| Crystal | Theory | Remark | Result | experimental value |
|---|---|---|---|---|
| potassium cuprate(III) (010) (Cmcm)/AlInN2(010) (Pmc21) [wurtzite (10-10)] | r2SCAN+rVV10 | - | work of separation 0.49 J/m²; shortest distance across 2.69 Å; interface dipole -1.47 eV | - |
| gallium arsenide/zinc selenide heterostructure, coherently strained to (110)-oriented GaAs | HSE06 + SOC | - | hole barrier from the first layer into the second 0.945 eV; calculated first layer's gap 1.304 eV; calculated second layer's gap 2.318 eV | the interface of GaAs with ZnSe: valence band offset = 0.96 eV (GaAs's edge is the higher) |
| strontium(0001) (P63/mmc) on top of Ba5Nb4O15(0001) (P-3m1) | r2SCAN+rVV10 with HSE06 band edges | this method failed a lab check: a barrier's change between two metals on one substrate | electron barrier 0.49 eV; hole barrier 3.61 eV | - |
| P21/m MoTe2(001) on C2/c ZnSiO3(110) | r2SCAN+rVV10 | this method failed a lab check: work of separation | work of separation 0.38 J/m² | - |
| Pm-3m ScPd3(111) on P63/mmc Hf(0001) | r2SCAN+rVV10 | - | work of separation 4.35 J/m²; shortest distance across 2.75 Å; contact potential -0.08 eV | - |
| CoSi on In2AsP(001) | r2SCAN | - | interface energy 1.53 J/m² | - |
| interface between iridium(001) and zinc oxide (11−20) | r2SCAN+rVV10 | this method failed a lab check: a work of adhesion's change between two substrates | work of separation 1.94 J/m²; work of adhesion (at most twice the metal's surface energy) 1.94 J/m²; contact angle 117 degrees | - |
| Pd3B(010) (Pnma) on top of magnesium aluminate (111) (Fd-3m) | r2SCAN+rVV10 with HSE06 band edges | this method failed a lab check: a barrier's change between two metals on one substrate | electron barrier 4.35 eV; hole barrier 2.92 eV | - |
| niobium nitride (10-11) (P-6m2)/molybdenum disulfide (0001) (R3m) | r2SCAN+rVV10 | this method failed a lab check: work of separation | work of separation 1.78 J/m² | - |
| antimony(0001) (R-3m)/calcium orthostannate (010) (Pbam) | r2SCAN+rVV10 | this method failed a lab check: work of separation | work of separation 0.53 J/m² | - |
| Cr(110) on ReB2(11−20) (rhenium diboride structure) | r2SCAN+rVV10 | this method failed its lab check | work of separation 5.06 J/m²; work of adhesion (at most twice the metal's surface energy) 5.06 J/m²; contact angle 52 degrees | - |
| indium(I) iodide (010) (Cmcm)/4H silicon carbide (10-10) | r2SCAN+rVV10 | - | work of separation 1.14 J/m²; shortest distance across 2.25 Å; interface dipole -0.85 eV | - |